When CaLa2NbO6 (R-3) is calculated with DFT-HSE06, the calculated minimum direct band gap is 2.09 eV. When Tl2Bi2USe6 (C2/m) is calculated with r2SCAN+rVV10, the calculated minimum direct band gap is 0.96 eV and the calculated band gap including spin-orbit coupling is 0.53 eV.